ωB97X-D3(BJ) run on protolytic cleavage of a ligand from TaBr5 by CH3CH(CH3)OH yielding Ta(CH3CH(CH3)O)Br4 and HBr in the gas phase finished: r(Ta–Br) of the reacting bond in the first reactant = 2.46 angstrom, MBO of the reacting Ta–Br bond in reactant 1 = 1.15, Hirshfeld charge of Ta in the first reactant = 0.48 e, second reactant's reacting H–O bond length = 0.96 angstrom, Mayer bond order (MBO) of the reactive H–O bond in the second reactant = 0.98